Calculated properties

With r²SCAN, we obtain for an O atom (bonded to 1 In, 1 Ga and 2 Zn at 1.87 to 2.12 Å) in glassy InGaZnO4 (defect-free, quenched sample 6) (remark: such values missed their lab check; a learned potential made the glass) a ¹⁷O QCC (C_Q) of 3.50 MHz and a η (EFG) of 0.39.